Computed values

r²SCAN+rVV10 predicts that the reaction GaI2* + F* + HI(g) → GaI3* + HF(g) at the added Ga atom (originally bonded to 6 F) on GaF3(01-12) plus one GaF3 unit (simulation cell with a 2.01 nm² cross-section parallel to the surface) (remark: not checked against measurements; a state may be metastable) has a reaction energy of the ligand's uptake of 0.04 eV.
ωB97M-V//r²SCAN+rVV10 predicts that the reaction AlCl3(PEt3)* + PEt3(g) → AlCl3(PEt3)2* at a top Al atom (originally bonded to 3 O) on pristine α-Al2O3(0001) (simulation cell with a 1.37 nm² cross-section parallel to the surface) (remark: not checked against measurements; a state may be metastable; crowded by its periodic images) has a reaction energy of the ligand's uptake of -0.55 eV.
rev-vdW-DF2//r²SCAN+rVV10 predicts that the reaction Si(tfac)3* + Htfac(g) → Si(tfac)4* + H* (on O) (tfac = trifluoroacetylacetonate) at a top Si atom (originally bonded to 4 O) on a-SiO2 with 1.4 free OH/nm² (simulation cell with a 1.45 nm² cross-section parallel to the surface) (remark: not checked against measurements; a state may be metastable; another Si also takes a fifth neighbour, which the equation doesn't show; crowded by its periodic images; one patch of a glass that a learned potential made; the site is in a strained three-membered ring; the surface is metastable, as it has a lower form) has a reaction energy of the ligand's uptake of -0.55 eV.
RPBE//r²SCAN+rVV10 predicts that the reaction AlBr2* + F* + SiBr4(g) → AlBr3* + SiFBr3(g) at a top Al atom (originally bonded to 5 F) on α-phase AlF3(11-20) (simulation cell with a 1.39 nm² cross-section parallel to the surface) (remark: not checked against measurements; a state may be metastable) has a reaction energy of the ligand's uptake of 0.31 eV.
rev-vdW-DF2//r²SCAN+rVV10 predicts that the reaction PbCl* + F* + HCl(g) → PbCl2* + HF(g) at a top Pb atom (originally bonded to 7 F) on β-PbF2 (111) facet (simulation cell with a 1.35 nm² cross-section parallel to the surface) (remark: not checked against measurements; may include a rearrangement of the surface) has a reaction energy of the ligand's uptake of -0.30 eV.
HSE06-D3(BJ)//r²SCAN+rVV10 predicts that the reaction Sc(CH3CN)* + CH3CN(g) → Sc(CH3CN)2* at a top Sc atom (originally bonded to 5 F) on ScF3(100) at its fivefold site (1.62 nm² cell) (remark: not checked against measurements; a state may be metastable; includes a rearrangement of the surface) has a reaction energy of the ligand's uptake of -0.38 eV.
HSE06-D3(BJ)//r²SCAN+rVV10 predicts that the reaction Sn* + pyridine(g) → Sn(py)* (py = pyridine) at a top Sn atom (originally bonded to 5 O and 1 F) on fluorinated rutile SnO2(110), with 9.3 F per nm² (1.29 nm² cell) (remark: not checked against measurements; a state may be metastable; sensitive to the slab's thickness) has a reaction energy of the ligand's uptake of 0.60 eV.
HSE06-D3(BJ)//r²SCAN+rVV10 predicts that the reaction Cd* + F* + HI(g) → CdI* + HF(g) at a top Cd atom (originally bonded to 7 F) on CdF2(111) (1.50 nm² cell) (remark: not checked against measurements) has a reaction energy of the ligand's uptake of -1.48 eV.
RPBE//r²SCAN+rVV10 predicts that the reaction La* + NMe3(g) → La(NMe3)* at a top La atom (originally bonded to 8 Cl) on LaCl3(10-10) (simulation cell with a 1.96 nm² cross-section parallel to the surface) (remark: not checked against measurements) has a reaction energy of the ligand's uptake of -0.10 eV.
HSE06-D3(BJ)//r²SCAN+rVV10 gives the reaction Hf* + F* + Si(CH3)3(OCH3)(g) → Hf(OCH3)* + SiF(CH3)3(g) at a top Hf atom (originally bonded to 6 F; already out on the surface, 6.3 Å from its lattice site) on fluorinated (-111) surface of monoclinic HfO2 with 18.3 F atoms per nm² (rebuilt surface structure, A_cell = 1.31 nm²) (remark: not checked against measurements; includes a rearrangement of the surface; the surface has many rebuilt forms, and lower ones may exist; the surface is metastable, as it has a lower form) a reaction energy of the ligand's uptake of -0.44 eV.
ωB97M-V//r²SCAN+rVV10 gives the reaction Mn* + CH3CN(g) → Mn(CH3CN)* at a top Mn atom (originally bonded to 5 Cl) on MnCl2(10-14) (simulation cell with a 1.58 nm² cross-section parallel to the surface) (remark: not checked against measurements) a reaction energy of the ligand's uptake of -0.86 eV.
HSE06-D3(BJ)//r²SCAN+rVV10 gives the reaction Ga* + F* + CF3COOH(g) → Ga(CF3COO)* + HF(g) at a top Ga atom (originally bonded to 3 F and 2 O) on fluorinated β-Ga2O3 (010) surface with an F coverage of 11.6 nm⁻² (simulation cell with a 1.37 nm² cross-section parallel to the surface) (remark: not checked against measurements; the surface is metastable, as it has a lower form) a reaction energy of the ligand's uptake of -0.97 eV.
r²SCAN+rVV10 gives the reaction YI2* + F* + SiI4(g) → YI3* + SiFI3(g) at a top Y atom (originally bonded to 3 O and 3 F) on fluorinated (111)-oriented slab of bixbyite Y2O3 with 3.1 × 10¹⁴ fluorine atoms per cm² (simulation cell with a 1.94 nm² cross-section parallel to the surface) (remark: not checked against measurements; a state may be metastable) a reaction energy of the ligand's uptake of -0.20 eV.
r²SCAN+rVV10 gives the reaction NiCl2* + pyridine(g) → NiCl2(py)* (py = pyridine) at the added Ni atom (originally bonded to 3 Ni) on Ni(111) with an adatom (1.30 nm² cell) (remark: not checked against measurements; a state may be metastable) a reaction energy of the ligand's uptake of -2.21 eV.
r²SCAN+rVV10 gives the reaction Sn(OH)3* + F* + H2O(g) → Sn(OH)4* + HF(g) at a top Sn atom (originally bonded to 6 F) on SnF4(001) (simulation cell with a 1.65 nm² cross-section parallel to the surface) (remark: not checked against measurements; a state is an ion pair, not a neutral adsorbed molecule) a reaction energy of the ligand's uptake of 0.03 eV.
HSE06-D3(BJ)//r²SCAN+rVV10 gives the reaction YCl* + F* + HCl(g) → YCl2* + HF(g) at the added Y atom (originally bonded to 6 F) on YF3(010) plus one YF3 unit (simulation cell with a 1.66 nm² cross-section parallel to the surface) (remark: not checked against measurements) a reaction energy of the ligand's uptake of 0.21 eV.
HSE06-D3(BJ)//r²SCAN+rVV10 gives the reaction MgCl2(N2H4)* + N2H4(g) → MgCl2(N2H4)2* at a top Mg atom (originally bonded to 5 O) on clean MgO(100) (simulation cell with a 1.41 nm² cross-section parallel to the surface) (remark: not checked against measurements; a state may be metastable) a reaction energy of the ligand's uptake of -1.17 eV.
HSE06-D3(BJ)//r²SCAN+rVV10 predicts that the reaction Hf(NMe2)2* + F* + HNMe2(g) → Hf(NMe2)3* + HF(g) at a top Hf atom (originally bonded to 6 F) on HfF4(-111) (simulation cell with a 1.78 nm² cross-section parallel to the surface) (remark: not checked against measurements; a state may be metastable) has a reaction energy of the ligand's uptake of 1.13 eV.
ωB97M-V//r²SCAN+rVV10 predicts that the reaction Hf* + Cl* + CH3COOH(g) → Hf(CH3COO)* + HCl(g) at a top Hf atom (originally bonded to 4 O and 3 Cl) on Cl-terminated m-HfO2(-111) (9.2 Cl nm⁻²) (simulation cell with a 1.31 nm² cross-section parallel to the surface) (remark: not checked against measurements; includes the strain of a crowded layer; may include a rearrangement of the surface) has a reaction energy of the ligand's uptake of -0.97 eV.
r²SCAN+rVV10 gives the reaction Fe* + F* + Hhfac(g) → Fe(hfac)* + HF(g) at a top Fe atom (originally bonded to 5 F) on FeF3(01-12) (5-fold-coordinated site) (simulation cell with a 1.33 nm² cross-section parallel to the surface) (remark: not checked against measurements) a reaction energy of the ligand's uptake of -0.93 eV.
ωB97M-V//r²SCAN+rVV10 predicts that the reaction Hf(OCH3)3* + F* + CH3OH(g) → Hf(OCH3)4* + HF(g) at a top Hf atom (originally bonded to 6 F) on HfF4 (amorphous) (simulation cell with a 1.39 nm² cross-section parallel to the surface) (remark: not checked against measurements; a state may be metastable; one site of one small amorphous model) has a reaction energy of the ligand's uptake of 0.47 eV.
RPBE//r²SCAN+rVV10 predicts that the reaction Zr* + F* + SiI4(g) → ZrI* + SiFI3(g) at a top Zr atom (originally bonded to 6 F) on ZrF4 (amorphous) (simulation cell with a 1.39 nm² cross-section parallel to the surface) (remark: not checked against measurements; one site of one small amorphous model) has a reaction energy of the ligand's uptake of 0.01 eV.
rev-vdW-DF2//r²SCAN+rVV10 gives the reaction Zn* + F* + SiBr4(g) → ZnBr* + SiFBr3(g) at the added Zn atom (originally bonded to 5 F) on ZnF2(110) plus one ZnF2 unit (simulation cell with a 1.65 nm² cross-section parallel to the surface) (remark: not checked against measurements) a reaction energy of the ligand's uptake of -1.07 eV.
rev-vdW-DF2//r²SCAN+rVV10 gives the reaction Mg(dmae)* + F* + Hdmae(g) → Mg(dmae)2* + HF(g) (dmae = 2-dimethylaminoethoxide) at a top Mg atom (originally bonded to 5 F) on MgF2(110) (simulation cell with a 1.58 nm² cross-section parallel to the surface) (remark: not checked against measurements; a state may be metastable) a reaction energy of the ligand's uptake of 0.32 eV.